{"formula": "trigonal PbGe3C2", "sg": "P3m1", "xc": "r2SCAN", "density of electronic states g(E) within roughly 0.2 eV on either side of the Fermi level [states/eV per atom]": 0.115}
{"formula": "orthorhombic tantalum disilicide", "sg": "Cmcm", "xc": "HSE12s+SOC", "density of electronic states g(E) within roughly 0.2 eV on either side of the Fermi level [states/eV per atom]": 0.333}